At the DFT-r2SCAN level, Ca2BiO4 (Pbam) shows an elastic stiffness constant C44 of 68.9 GPa, an elastic stiffness constant C55 of 40.2 GPa and an elastic stiffness constant C66 of 55.4 GPa.
At the r2SCAN+U level, CuMn3Cr2(PO4)6 (P1) shows a dNN(P–O) of 1.48 angstrom, a dNN(Mn–O) of 1.82 angstrom, a dNN(Cu–O) of 1.90 angstrom and a dNN(Cr–O) of 1.98 angstrom.
At the r2SCAN+rVV10 level, La3BiN (#194) shows an imaginary part of the dielectric constant due to interband transitions at 3 eV of 9.6 and an imaginary part of the dielectric constant due to interband transitions at 5 eV of 9.7.
At the DFT-r2SCAN level, Sr2Ni5Si4 (#12) shows a plasma energy ħω_p of 3.18 eV, an rms electron group velocity at EF of 3.69 ×10⁵ m/s, a bulk resistivity × electron mean free path of 19.7 ×10⁻¹⁶ Ω m², a lowest Drude plasma frequency of 1.80 eV, a max. plasma freq. of 4.35 eV and a ρ0λ along the best axis of 11.0 ×10⁻¹⁶ Ω m².